## Hf1 O2 (space group Pca21, No. 29), v_O–v_O complex, charge +1, spin 1/2, on the O site with 3 Hf at a mean 2.10 Å and the O site with 4 Hf at a mean 2.18 Å, about C1 symmetry, nucleus: O with 3 Hf at 2.05 to 2.13 Å, 3.22 Å from the atom with the most spin
r²SCAN on HSE06 geometries results
remark: the electron may be partly the host's own
quadrupole coupling eQVzz/h of ¹⁷O: 1.13 MHz
net spin on the atom (in its Voronoi cell): 0.044 electrons